DFT results

rev-vdW-DF2 run on clean Cu2O(111), ordered monolayer of the carboxylic acid C7H6O2 (R-COOH → RCOO* + H*, R = phenyl, H* on a surface anion), areal density 4.84 nm⁻², 3-molecule supercell (remark: a non-stoichiometric surface may be more stable; not every molecule is bonded to the surface; protons moved, so the layer isn't quite the equation's product; includes a rearrangement of the surface) finished: mean count of surface attachment bonds = 1 per molecule, avg. bond length, adsorbate O to substrate Cu = 2.02 Å